First-principles data

harmonic transition-state theory on RPBE//rev-vdW-DF2 gives the bond scission of adsorbed NH2N that gives NHN* and H* on copper (111) a lg(k_fwd/s⁻¹) at 200 °C of -0.2, a lg(k_fwd/s⁻¹) at 300 °C of 2.0, a lg(k_fwd/s⁻¹) at 400 °C of 3.6 and a common logarithm of the rate constant of the back reaction in s⁻¹ per site, at 300 °C and unit coverages of 4.4.

harmonic transition-state theory on RPBE//rev-vdW-DF2 gives the reaction cyclo[C(CH2CH3)(SiI2)CHCHCHCH]* → cyclo[C(CH2CH3)(SiI)CHCHCHCH]* + I* on Si-terminated IrSi(011) (axes b < a < c) a lg(k_fwd/s⁻¹) at 200 °C of 11.5, a lg(k_fwd/s⁻¹) at 300 °C of 11.7, a lg(k_fwd/s⁻¹) at 400 °C of 11.8 and a common logarithm of the rate constant of the back reaction in s⁻¹ per site, at 300 °C and unit coverages of 8.3.

r2SCAN on PBEsol geometries predicts that interstitial Mo at the 1/2⟨111⟩ screw dislocation in cubic Mo [Im-3m] (Burgers vector 1/2⟨111⟩, line along ⟨111⟩, one defect per 8.1 Å of line) (remark: this method missed its lab check in other metals; may not be converged with the cell's size) has an E_b to the dislocation, positive if attractive of 2.82 eV.

LAK ΔSCF on r2SCAN geometries gives an O atom (neighbours Ga at 1.85 Å (which has 4 O), Ga at 1.91 Å (5 O), In at 2.27 Å (6 O)) in amorphous In-Ga-Zn-O (In:Ga:Zn = 2:2:1) (defect-free, quenched sample 5) (remark: not checked against measurements; a learned potential made the glass) an E_B(O 1s) − ⟨E_B(O 1s, defect-free film)⟩ of 0.43 eV.